First-principles data

a learned potential, which relaxed it where DFT didn't predicts that CsNb3AsTe2 (space group P21/m, No. 11) has a volume after relaxation with a machine-learning potential only of 29.24 Å^3/atom, a formation energy of the structure optimised solely with a machine-learnt potential of -0.604 eV/atom and an energy above the convex hull after relaxation with a machine-learned potential alone of 160 meV per atom.

a learned potential, which relaxed it where DFT didn't predicts that TiSb (space group P6/mmm, No. 191) has a volume after relaxation with a machine-learning potential only of 21.49 Å^3/atom, a formation energy of the structure optimised solely with a machine-learnt potential of -0.481 eV/atom and an energy above the convex hull after relaxation with a machine-learned potential alone of 82 meV per atom.

a learned potential, which relaxed it where DFT didn't gives Tc5CoRhGe (space group Amm2, No. 38) a volume after relaxation with a machine-learning potential only of 13.56 Å^3/atom, a formation energy of the structure optimised solely with a machine-learnt potential of -0.039 eV/atom and an energy above the convex hull after relaxation with a machine-learned potential alone of 118 meV per atom.

the learned potential PET-MAD, at its own relaxed structure and not DFT's gives AlSeBr (space group P3m1) a volume after relaxation with a machine-learning potential only of 28.45 Å^3/atom, a formation energy of the structure optimised solely with a machine-learnt potential of -1.142 eV/atom and an energy above the convex hull after relaxation with a machine-learned potential alone of 9 meV per atom.

a learned potential, which relaxed it where DFT didn't gives Mo2SiC (space group P63/mmc) a volume after relaxation with a machine-learning potential only of 12.62 Å^3/atom, a formation energy of the structure optimised solely with a machine-learnt potential of -0.109 eV/atom and an energy above the convex hull after relaxation with a machine-learned potential alone of 185 meV per atom.

a learned potential, which relaxed it where DFT didn't predicts that Nb3Ni2Rh4B6 (space group P1, No. 1) has a volume after relaxation with a machine-learning potential only of 10.61 Å^3/atom, a formation energy of the structure optimised solely with a machine-learnt potential of -0.531 eV/atom and an energy above the convex hull after relaxation with a machine-learned potential alone of 47 meV per atom.

a learned potential, which relaxed it where DFT didn't predicts that Co2BeP (space group P4/mmm) has a volume after relaxation with a machine-learning potential only of 9.60 Å^3/atom, a formation energy of the structure optimised solely with a machine-learnt potential of -0.280 eV/atom and an energy above the convex hull after relaxation with a machine-learned potential alone of 231 meV per atom.

a learned potential, which relaxed it where DFT didn't gives ScB (space group P63/mmc, No. 194) a volume after relaxation with a machine-learning potential only of 13.54 Å^3/atom, a formation energy of the structure optimised solely with a machine-learnt potential of -0.636 eV/atom and an energy above the convex hull after relaxation with a machine-learned potential alone of 29 meV per atom.

a learned potential, which relaxed it where DFT didn't predicts that KC2N3 (space group P2/c, No. 13) has a volume after relaxation with a machine-learning potential only of 12.88 Å^3/atom, a formation energy of the structure optimised solely with a machine-learnt potential of -0.151 eV/atom and an energy above the convex hull after relaxation with a machine-learned potential alone of 81 meV per atom.

a learned potential, which relaxed it where DFT didn't predicts that La2RhCd4Sb2O2 (space group I4/mmm, No. 139) has a volume after relaxation with a machine-learning potential only of 21.88 Å^3/atom, a formation energy of the structure optimised solely with a machine-learnt potential of -1.330 eV/atom and an energy above the convex hull after relaxation with a machine-learned potential alone of 149 meV per atom.